DFT results

Compound  Theory  Remark  Shortest Mo_ads–Mo_surf distance [Å]  Shortest N–Mo bond length between adsorbate and surface [Å]  Adsorbate C–C bond length [Å]  Longest Mo-N bond length in the adsorbate [Å]  Longest C-N bond length in the adsorbate [Å]
Mo((CH3)3CN)(N(CH3)2) adsorbed on Mo/N-terminated β-Mo2N(001)  rev-vdW-DF2  the program warned about an electronic state  2.64  2.06  1.54  2.13  1.48